First-principles data

A W interstitial in monoclinic hafnium oxide [No. 14] (charge -3, spin 1/2, about C1 symmetry, nucleus: O with 3 Hf at 2.01 to 2.15 Å, 3.14 Å from the atom with the most spin) was studied in HSE06 (remark: this charge is never the stable one), where its net p spin on the atom (in its PAW sphere) equals 0.025 electrons.
The etch step (*Ge)2(*GeH)Si(OH) + HCl(g) → (*Ge)2(*GeH)SiCl + H2O(g) (HCl replacing OH) on Si0.5Ge0.5(100), with OH on each dimer's Si and H on its Ge, on alternate sides of the row (at the Si that starts bonded to O at 1.66, Ge at 2.39, Ge at 2.39 and Ge at 2.46 Å, whose 1.66 Å bond breaks, 1.22 nm² cell) was studied in transition-state theory on rev-vdW-DF2//r2SCAN+rVV10 (remark: r2SCAN+rVV10 missed its lab check on barriers; one random arrangement of the alloy), where its log10 of the rate of crossing the barrier in s⁻¹ (from the gas at 1 Torr, per free site, 25 °C) equals -3.8, its log10 of the rate of crossing the barrier in s⁻¹ (from the gas at 1 Torr, per free site, 250 °C) equals -1.2, its log10 of the rate of crossing the barrier in s⁻¹ (from the gas at 1 Torr, per free site, 600 °C) equals 0.3, its log10 of the rate constant of crossing the barrier in s⁻¹ (from the adsorbed state, 25 °C) equals -0.7, its log10 of the rate constant of crossing the barrier in s⁻¹ (from the adsorbed state, 250 °C) equals 4.9 and its log10 of the rate constant of crossing the barrier in s⁻¹ (from the adsorbed state, 600 °C) equals 7.8.
The reaction O-H* + HfCl4 → O-HfCl3* + HCl at a full inhibitor layer of butylphosphonic acid (bound by BuPO3H2 + OH* → PC4H10O3* + H2O; 3.4 per nm²) on OH-terminated amorphous TiO$_{2}$ (4.1 OH nm⁻²) (simulation cell cross-section 1.46 nm²) was studied in r2SCAN+rVV10 (remark: not checked against measurements; a surface atom is drawn up, over an unknown barrier; from a constrained structure, not a true saddle; one patch of a glass that a learned potential made), where its transition-state energy (relative to the separated reactants) equals 1.59 eV, its activation barrier (from the adsorbed state) equals 3.20 eV and its shift of the transition-state energy by the inhibitor (inhibited less uninhibited surface, each at its best site) equals 3.06 eV.
An O atom (bonded to 3 Al at 1.73 to 1.89 Å; 2.7 Å from the defect's centre; 5.2 Å into the amorphous Al2O3 from the interface at the Ga face (0001) of Al0.25Ga0.75N) at an O vacancy (charge +2; 3.2 Å into the amorphous Al2O3 from the interface at the N face (000-1) of Al0.25Ga0.75N) in a stack of Al$_{2}$O$_{3}$/Al$_{0.25}$Ga$_{0.75}$N(0001) stack was studied in HSE06 ΔSCF (remark: atoms' shifts narrowly missed their lab check; one small model of the interface; the glass has partly ordered; includes a wider rearrangement of the stack; atoms move off their sites), where its core-level O 1s binding-energy shift (relative to the mean line inside the amorphous Al2O3 without the defect) equals 1.56 eV.
Within LDA, Zn$_{0.67}$Mg$_{0.33}$O:S (wurtzite, 2.08% of anion sites substituted) (zero stress, one Zn$_{32}$Mg$_{16}$O$_{47}$S special quasirandom structure (SQS), single-domain) (remark: not checked against measurements) is found to have a piezoelectric constant e33 of 1.46 C/m², a piezoelectric constant e31 of -0.66 C/m², a piezoelectric constant e15 of -0.49 C/m² and a piezoelectric constant e31,f of a clamped film of -1.47 C/m².
Within CCSD(T)//ωB97X-D3(BJ), the gas-phase dissociative electron attachment e⁻ + GeH3(iPr) → GeH2(iPr)⁻ + H (remark: not checked against measurements) is found to have a thermochemical threshold energy at 0 K of 2.08 eV.
wurtzite AlN alloyed with Sc at 33.3% of the cation sites ((0001) epitaxial film, biaxial strain of -2%, alloy modelled by one Al$_{32}$Sc$_{16}$N$_{48}$ SQS, spatially uniform P reversal passing through hexagonal BN-like layers) was studied in r2SCAN (remark: not checked against measurements), where its switching barrier equals 389.2 meV per formula unit and its energy of the reversed state relative to the start, with the dopants left in place equals 1.4 meV per formula unit.
Within r2SCAN, an O atom (bonded to 1 In and 2 Ga; 2.94 Å from the defect) at an O vacancy holding one H (charge +1; as H on metal; the missing O was bonded to 3 In; nearest metals In at 2.1 Å, In at 2.1 Å, In at 2.2 Å, Zn at 2.9 Å and Ga at 3.4 Å) in melt-quenched amorphous InGaZnO$_{4}$ (quench rate 3 K/ps) (remark: such values missed their lab check; a learned potential made the glass) is found to have a quadrupole coupling C_Q of ¹⁷O of 6.02 MHz and a field-gradient asymmetry η of 0.42.
The reaction O-SiH(NMe2)2* → O-SiH2(NMe2)* + MeN=CH2 (β-hydride elimination; following O-H* + SiH(NMe2)3 → O-SiH(NMe2)2* + HNMe2; the grafted Si is bonded to one O of the surface) on α-cristobalite SiO2(101) with 4.9 single silanols per nm² (1.63 nm² cell) was studied in transition-state theory on r2SCAN+rVV10 (remark: not checked against measurements; a lower path may exist), where its log10 of the rate constant of crossing the barrier in s⁻¹ (100 °C) equals -27.1, its log10 of the rate constant of crossing the barrier in s⁻¹ (200 °C) equals -18.8, its log10 of the rate constant of crossing the barrier in s⁻¹ (300 °C) equals -13.4 and its log10 of the rate constant of crossing the barrier in s⁻¹ (400 °C) equals -9.5.
Within r2SCAN, the 11 non-hydroxyl O atoms (those within 4 Å of the defect) at interstitial H (charge +1; as a hydroxyl; nearest metals Zn at 2.4 Å, Zn at 2.4 Å, In at 2.6 Å, Zn at 2.8 Å and Zn at 2.9 Å) in In-Ga-Zn oxide (amorphous, 3:1:1 metal atomic ratio) (remark: not checked against measurements; a learned potential made the glass; without the cell's charged background, about 0.2 eV higher per unit of positive charge) is found to have a mean initial-state O 1s binding-energy shift (relative to the same atoms without the defect) of 0.17 eV.
An ordered monolayer of the sulfonic acid C4H10O3S (R-SO3H → RSO3* + H*, R = butyl, H* on a surface anion) on clean (0001) facet of α-phase Al$_{2}$O$_{3}$ (coverage 2.56 molecules nm⁻², 1 per surface cell) was studied in BEEF-vdW on rev-vdW-DF2 geometries (remark: this kind of calculation missed its lab check; such changes were mostly too negative), where its change in work function on coating (the step in the vacuum level, with no band bending) equals 0.18 eV.
H$_{2}$O$_{2}$ + GeCl$_{3}$(OGeH$_{3}$) → GeCl$_{3}$(OOH) + GeH$_{3}$(OH) (in water) (un-ionized molecules at 1 M in pure water, without explicit solvation) was studied in LC-ωPBE-D3(BJ)/SMD//B3LYP-D4 (remark: checked against only a few measurements), where its Gibbs energy of reaction at 25 °C equals 35.3 kJ/mol.